DFT results

tetragonal AgAuCuPSe4 (No. 82)
functional: MACE-MPA-0 (machine-learned potential)
remark: doubtful: the cell and its end members may not have kept one structure
energy relative to the composition-weighted average of Ag2CuPSe4 and Au2CuPSe4 in their I-4 forms: -4.622 meV/atom